{"formula": "initially bare cubic TaN(100), then modified (added F: 7.8 per nm²)", "case": "recoil ejection of F from the surface, kick along the outward normal to the F atom, which has 1 F-Ta bond to the surface and is outermost, 0.77 nm² cell at 0 K", "xc": "r²SCAN molecular dynamics", "remark": "not checked against measurements; r2SCAN probably overstates the slab's magnetism; from the kinematics of one elastic head-on hit from behind, so not a sputtering threshold", "kinematic minimum of the He ion energy for producing the threshold recoil [eV]": 10.4, "kinematic minimum of the Ne ion energy for producing the threshold recoil [eV]": 5.97, "kinematic minimum of the Ar ion energy for producing the threshold recoil [eV]": 6.83, "kinematic minimum of the Kr ion energy for producing the threshold recoil [eV]": 9.90, "kinematic minimum of the Xe ion energy for producing the threshold recoil [eV]": 13.5, "minimum incident electron energy to transfer the threshold recoil energy [keV]": 49.3}
{"formula": "Si(111) with H beyond one per top Si atom, the excess being 10.4 per nm²", "case": "recoil ejection of H from the surface, kick along the outward normal to the H atom, which has 1 H-Si bond to the surface and is outermost, 1.15 nm² cell at 0 K", "xc": "r²SCAN molecular dynamics", "remark": "this method missed its lab check on differences between elements' cohesive energies; from the kinematics of one elastic head-on hit from behind, so not a sputtering threshold", "kinematic minimum of the He ion energy for producing the threshold recoil [eV]": 5.77, "kinematic minimum of the Ne ion energy for producing the threshold recoil [eV]": 20.5, "kinematic minimum of the Ar ion energy for producing the threshold recoil [eV]": 38.6, "kinematic minimum of the Kr ion energy for producing the threshold recoil [eV]": 79.0, "kinematic minimum of the Xe ion energy for producing the threshold recoil [eV]": 123, "minimum incident electron energy to transfer the threshold recoil energy [keV]": 1.70}
{"formula": "aminated monoclinic HfO₂ (001) carrying 3.8 μ-NH₂ per nm² plus 3.8 μ-OH per nm²", "case": "recoil ejection of O from the surface, kick along the outward normal to the O atom, which has 3 O-Hf bonds to the surface and lies 2.63 Å below the highest atom, 1.06 nm² cell at 0 K", "xc": "r²SCAN molecular dynamics", "remark": "not checked against measurements; from the kinematics of one elastic head-on hit from behind, so not a sputtering threshold", "kinematic minimum of the He ion energy for producing the threshold recoil [eV]": 18.9, "kinematic minimum of the Ne ion energy for producing the threshold recoil [eV]": 12.2, "kinematic minimum of the Ar ion energy for producing the threshold recoil [eV]": 14.8, "kinematic minimum of the Kr ion energy for producing the threshold recoil [eV]": 22.4, "kinematic minimum of the Xe ion energy for producing the threshold recoil [eV]": 31.2, "minimum incident electron energy to transfer the threshold recoil energy [keV]": 81.6}
{"formula": "initially clean Al(110) with 13.3 F atoms added per nm²", "case": "recoil ejection of F from the surface, kick along the outward normal to the F atom, which has 1 F-Al bond to the surface and is outermost, 0.90 nm² cell at 0 K", "xc": "r²SCAN molecular dynamics", "remark": "this method missed its lab check on differences between elements' cohesive energies; a weaker kick sends it skimming sideways, and might free it in the end; from the kinematics of one elastic head-on hit from behind, so not a sputtering threshold", "kinematic minimum of the He ion energy for producing the threshold recoil [eV]": 15.6, "kinematic minimum of the Ne ion energy for producing the threshold recoil [eV]": 8.99, "kinematic minimum of the Ar ion energy for producing the threshold recoil [eV]": 10.3, "kinematic minimum of the Kr ion energy for producing the threshold recoil [eV]": 14.9, "kinematic minimum of the Xe ion energy for producing the threshold recoil [eV]": 20.3, "minimum incident electron energy to transfer the threshold recoil energy [keV]": 72.6}
{"formula": "OH-bearing amorphous InGaZnO₄ in reconstructed form, with HF added at 3.4 per nm²", "case": "recoil ejection of Zn from the surface, kick along the outward normal to the Zn atom, which has 3 Zn-O and 1 Zn-F bonds to the surface and lies 1.29 Å below the highest atom, 1.16 nm² cell at 0 K", "xc": "r²SCAN molecular dynamics", "remark": "not checked against measurements; may be off, as the trajectory didn't conserve energy well; a learned potential made the glass; from the kinematics of one elastic head-on hit from behind, so not a sputtering threshold", "kinematic minimum of the He ion energy for producing the threshold recoil [eV]": 45.8, "kinematic minimum of the Ne ion energy for producing the threshold recoil [eV]": 13.8, "kinematic minimum of the Ar ion energy for producing the threshold recoil [eV]": 10.6, "kinematic minimum of the Kr ion energy for producing the threshold recoil [eV]": 10.1, "kinematic minimum of the Xe ion energy for producing the threshold recoil [eV]": 11.2, "minimum incident electron energy to transfer the threshold recoil energy [keV]": 240}